First-principles data

hexagonal gallium nitride, diffusion of interstitial iron, path: the lowest for long-range travel within one plane, charge +1 by HSE (remark: a rival form or path lies close; the supercell may bias an open shell's anisotropy; a loosely converged saddle; not checked against measurements) → dE_m/dε for in-plane biaxial strain, (001) plane (ε > 0 in tension) 11 meV/%, lowest (signed) strain coefficient of the migration energy among orientations, under uniaxial tension along [100] -23 meV/%, maximum strain derivative of the migration barrier over orientations, uniaxial stress along [100] (tensile strain positive) 45 meV/%
cleavage of adsorbed N2H4 into 2 surface-bound NH2 fragments on the (211) surface of rhodium already carrying 1.7 acetylacetonate groups per square nanometer, 1.78 nm² cell, acac: acetylacetonate by RPBE//rev-vdW-DF2 (remark: the clean surface's cell may differ in width) → ΔΔE_TS (covered − clean, each vs. gas phase) 0.19 eV
amorphous In-Ga-Zn-O (In:Ga:Zn = 3:2:1), In atom (bonded to 6 O; 3.47 Å from the defect) at an O vacancy with one H 6.8 Å away (charge +1; as H on metal; the missing O was bonded to 2 In, 1 Ga and 1 Zn; the metals nearest to the vacant site are Zn at 1.9 Å, In at 1.9 Å, Ga at 2.3 Å, In at 2.5 Å and In at 3.4 Å) by LAK on r²SCAN geometries (remark: such values missed their lab check, which had only other elements; a learned potential made the glass; includes a lasting rearrangement of the glass; the sign means little, as η is near 1) → ¹¹⁵In NMR quadrupolar coupling parameter C_Q 216 MHz
AlInP2 in P-4m2, tetragonal, molybdenum interstitial defect by HSE (remark: a lower state may be missing; this method missed its lab check on levels) → luminescence band width at 300 K for capture of a hole by the defect with charge 0 0.24 eV
clean (111) surface of silicon in its 2×2 adatom reconstruction, reaction GeH3SiH3(g) → GeH2SiH3* + H* (dissociative adsorption; GeH2SiH3 goes to the Si adatom and H to the Si rest atom) at an adatom and the nearest rest atom (bare Si and bare Si), periodic surface cell, 1.54 nm² by transition-state theory on RPBE//r²SCAN+rVV10 (remark: r2SCAN+rVV10 missed its lab check on barriers) → log10 r (r in s⁻¹ per free site), from the gas phase at 1 Torr and 400 °C -1.7, log10 r (r in s⁻¹ per free site), from the gas phase at 1 Torr and 600 °C -0.8, log10 r (r in s⁻¹ per free site), from the gas phase at 1 Torr and 800 °C -0.1, log10 r (r in s⁻¹ per free site), from the gas phase at 1 Torr and 1000 °C 0.4
interstitial hydrogen close to the interface of a-Al2O3 on 1L MoS2, 5.7 Å into the amorphous Al2O3 from interface 2, bonded to 1 O at charge +1, bonded to 2 Al at charge -1, Fermi level at the VBM of monolayer MoS2, against H2 molecules by r²SCAN+rVV10 (remark: one site in one model; not checked against measurements) → E^f (q = 0) 2.10 eV, E^f (q = -1) 2.24 eV
vacancy–hydrogen complex with two H in one V_O in low-density amorphous InGaZnO4 (4.75 g/cm³), averaged over sites by HSE06 (relaxed in HSE06) + transition-state theory with r²SCAN prefactors (remark: a learned potential made the glass; not checked against measurements) → log10 of the jump rate in Hz at 100 °C, lowest-barrier H hop between metal neighbours, charge state 0 2.9, log10 of the jump rate in Hz at 250 °C, lowest-barrier H hop between metal neighbours, charge state 0 5.9, log10 of the jump rate in Hz at 400 °C, lowest-barrier H hop between metal neighbours, charge state 0 7.5
a free-standing (100) film of 6 cation layers cut from polar orthorhombic (Pca21) ZrO2, polar axis c, 1×2 cell, bare, doped with 1 Mg for Zr and 1 O vacancy per 51 Å² cell, dopants in the middle layers by r²SCAN+rVV10 (remark: not checked against measurements; the doped film is only metastable; includes a rearrangement of a face) → Mg dopant solution energy vs. rock-salt MgO taken in and monoclinic ZrO2 expelled 1.634 eV per Mg, magnitude of the change in the vacuum-level step ΔE_vac due to doping 0.17 eV
SiO2 on Si(110), Si atom (bonded to 2 O at 1.62 Å and 2 Si at 2.32 to 2.35 Å; bonded to the added O; 1.0 Å into the Si from the interface) at interstitial O (charge 0; 0.3 Å into the Si from the interface) in a stack by HSE06 ΔSCF (remark: atoms' shifts narrowly missed their lab check; one small model of the interface; the frozen core made Si's shifts 12% too large in test molecules) → EB(Si 2p, with defect) − EB(Si 2p, same atom without defect) 0.53 eV
(101)-oriented alpha-cristobalite SiO2 with a silanol number of 4.9 OH/nm2 (all single silanols), reaction O-Sn(NMe2)(OH)2* + H2O → O-Sn(OH)3* + HNMe2 (co-reactant's ligand exchange; following O-H* + Sn(NMe2)4 → O-Sn(NMe2)3* + HNMe2 and then O-Sn(NMe2)3* + H2O → O-Sn(NMe2)2(OH)* + HNMe2 and then O-Sn(NMe2)2(OH)* + H2O → O-Sn(NMe2)(OH)2* + HNMe2; the grafted Sn is bonded to one O of the surface), slab area 1.63 nm² per cell by HSE06-D3(BJ)//r²SCAN+rVV10 with a ωB97M-V cluster correction (remark: not checked against measurements) → ΔE_ads of the pre-reaction complex (negative when bound) -0.67 eV, energy of reaction ΔEr (reactants and products both separated) -0.04 eV, energy of reaction with all products still adsorbed, relative to the isolated reactants -1.32 eV, energy of desorption of the volatile reaction product 1.29 eV
Cu at the Σ3 (111)[1-10] symmetric tilt grain boundary in bcc Ta, one solute atom per 0.76 nm² by RPBE (remark: only its sign in r2SCAN was checked against measurements) → Rice-Wang embrittlement energy per solute atom, signed negative for embrittlers and positive for cohesion enhancers, solute not redistributed after cleavage 0.22 eV
diniobium nitride (Nb2N) in P-31m, trigonal, diffusion of interstitial chromium by r²SCAN (remark: not checked against measurements) → migration energy in the (001) plane 0.94 eV, Em (3D) 1.08 eV, transition-state solution energy of Cr, highest saddle, vs. elemental bulk Cr 6.40 eV, E_int − E_min, with E_int for the true interstitial and E_min for the lowest-energy form, on a host site 0.16 eV, interstitial migration energy Em along a path that never takes a substitutional site 0.78 eV
Ru2Si in Pnma, orthorhombic, freestanding 0.8-nm-thick (010)-oriented thin film, 4-layer slab at 300 K, current in the [001] direction by RPBE on rescaled r²SCAN geometries (remark: not checked against measurements) → ballistic conductance divided by width (Gb/W) 2.99 G₀/nm, ballistic Landauer conductance per cross-sectional area G/A 0.286 ×10¹⁵ S/m², (G_bal/A)/(G_bal/A)_bulk 0.537, σ/σ_bulk in the constant relaxation time approximation with τ = τ_bulk 0.367
an N vacancy with added S near the interface of SiO2 on Si3N4, 1.1 Å into the amorphous SiO2 from interface 1 by HISS (remark: one site in one model; the same calculation in HSE06 missed its lab check) → (+1/-1) charge transition level above the VBM of amorphous Si3N4 3.26 eV
nickel interstitial in amorphous Hf2Si2O5N2, electron chemical potential at midgap by r²SCAN (remark: not checked against measurements; a learned potential made the glass) → preferred charge state 0.00 e
β-Si3N4(0001) with NH2 at 6.0 × 10¹⁴ cm⁻² and NH at 6.0 × 10¹⁴ cm⁻², reaction N-H* + SiH3(NsBu2) → N-SiH3* + HNsBu2 (first ligand exchange; NsBu2 = di-sec-butylamido), slab area 1.50 nm² per cell by r²SCAN+rVV10 (remark: charges from the smooth valence density) → net Bader charge of the reacting H at the TS 0.49 e, net Bader charge of the reacting Si at the TS 2.75 e
H_i near the interfaces of the HfO2/SiO2/Si(110) stack, 1.2 Å into the Si from interface 1, the upper (110) face of Si against SiO2, bonded to 1 O at charge +1, bonded to 1 Si at charge -1 by r²SCAN (remark: one site in one model; its depth differs with its charge; the same calculation in HSE06 missed its lab check) → (+1/-1) charge transition level above the Si VBM 0.53 eV
Zn at the Mo(110)/TaN(0001) coincidence interface with Ta-terminated WC-type TaN, 1 solute per 1.05 nm², 15:14 surface unit cell match, twist angle 0.4°, TaN strain 1.4% and -0.7% by GGA-PBEsol (remark: not checked against measurements; an idealized interface, with no sites tried inside the TaN) → segregation energy at the preferred site with respect to the substitutional position in bulk Mo (negative = exothermic) -0.26 eV
Cd-doped BP (F-43m, 3.12% of B sites substituted, 1.3×10²¹ cm⁻³), periodic charge-neutral doping, pristine r2SCAN lattice constants, SOC not included by r²SCAN (remark: not checked against measurements; its carriers are neither clearly free nor bound) → EC(doped) − EC(undoped) with the host cores aligned 0.074 eV, conduction-band-edge spectral weight after doping 93 %, proportion of the CBM wavefunction residing on Cd 2.1 %
otherwise bare AlAs(110), reaction Ga(CH3)2* → GaCH3* + CH3* (decomposition of an adsorbed fragment; the group's CH3 moves to a surface Al atom that is three or more bonds from its site, and its Ga atom bonds to a surface As atom that is two bonds from its site) at two bonded surface atoms (Al-CH3 and As-Ga(CH3)2), periodic surface cell, 1.36 nm² by r²SCAN+rVV10 → Bader charge on the reacting Al atom in the transition state 2.16 e, Bader charge on the reacting As atom in the transition state -1.97 e, Bader charge on the reacting Ga atom in the transition state 0.97 e, Bader charge on the reacting C atom in the transition state -0.72 e
V_O–H complex near the a-HfO2/a-SiO2 interface, model 2, 1.0 Å from interface 1 on the amorphous HfO2 side by HSE (remark: one site in one model; a lower structure may be missing; the passivant doesn't stay bonded at the defect; a nearby site is lower; a lower state of another sort isn't counted; its depth differs with its charge; not checked against measurements) → energy to release H to an interstitial site 5.0 Å into amorphous HfO2, Fermi level at the VBM of amorphous HfO2 -0.02 eV, Eb (positive if bound) vs. interstitial H 5.0 Å into amorphous HfO2, EF at mid-gap of amorphous HfO2 -0.02 eV
reaction Al(N(CH3)2)I2* → Al(N(CH3)2)I* + I* on Al-terminated D023-ZrAl3(110) by harmonic transition-state theory on r²SCAN+rVV10//rev-vdW-DF2 (remark: the same calculation in rev-vdW-DF2 missed its lab check on barriers; no saddle was found on the path) → log10 of the reverse rate constant in s⁻¹ at 300 °C, per site at unit coverages 10.5, log10 of the reaction probability per gas-surface collision at 300 °C 0.0
Mn on the Co sublattice at the Σ3 (112)[1-10] symmetric tilt GB of CaF2-type CoSi2, 1.04 nm² per solute atom by r²SCAN (remark: not checked against measurements) → E_seg,min (from a substitutional site in bulk CoSi2, negative if bound) -0.72 eV
amorphous Ga2O3, O atom (bonded to 3 Ga; 3.76 Å from the defect) (the lower in shift of 2 such) at interstitial H (charge +1; as a hydroxyl; nearest metals Ga at 2.4 Å, Ga at 2.4 Å, Ga at 2.6 Å, Ga at 2.7 Å and Ga at 3.4 Å) by r²SCAN (remark: not checked against measurements; a learned potential made the glass; without the cell's charged background, about 0.2 eV higher per unit of positive charge; with the core hole its sign may differ) → initial-state O 1s core-level shift (CLS) from the mean O binding energy in the defect-free film -0.17 eV, initial-state oxygen 1s core-electron binding energy minus that of the same atom without the defect 0.22 eV